Computed values

PBE+U run on NiGa2SnO6 (P-6m2) finished: DOS within ~0.2 eV of E_F = 0.125 states/eV per atom
rSCAN run on LiLaSb2 (P4/nmm) (remark: doubtful) finished: DOS within ~0.2 eV of E_F = 0.200 states/eV per atom
GGA-PBEsol run on PbTiS₃ (Pm3̄m, No. 221) finished: DOS within ~0.2 eV of E_F = 0.322 states/eV per atom
LDA+SOC run on η-AuSn4 (Ccce), +0.5% biaxial strain in the (001) plane finished: DOS within ~0.2 eV of E_F = 0.460 states/eV per atom
GGA-PBEsol run on Ag₃Cu₃Sn₂ (R3̄m, No. 166) finished: DOS within ~0.2 eV of E_F = 0.244 states/eV per atom
r²SCAN run on FeNi₂Ge (P4/mmm, No. 123), (001) in-plane biaxial strain of -2% (remark: not the ground state) finished: DOS within ~0.2 eV of E_F = 0.565 states/eV per atom, average Fermi velocity = 3.893 10⁵ m/s, spin polarization around the Fermi energy = -0.86 %, largest atomic spin magnetic moment = 2.628 μ_B
GGA-PBE run on CaSi₂ (P6/mmm, No. 191), keeping the BaSi₂ lattice finished: DOS within ~0.2 eV of E_F = 0.616 states/eV per atom, C11 = 4.92 GPa, C12 = 72.30 GPa, C13 = 7.46 GPa, C33 = 19.99 GPa, C44 = 4.60 GPa
r2SCAN+rVV10 run on SnMoSSe₃ (P3m1, No. 156) finished: DOS within ~0.2 eV of E_F = 0.294 states/eV per atom